Within r2SCAN meta-GGA, AgAlS3Zn (Cm) (on the lattice of AgZnGaS3) (remark: without LO-TO splitting) is found to have a top zone-centre optical mode of 474 cm^-1.
Cl4Ga2HgPb (C2/m) was studied in DFT (PBEsol) (remark: without LO-TO splitting), where its top zone-centre optical mode equals 208 cm^-1.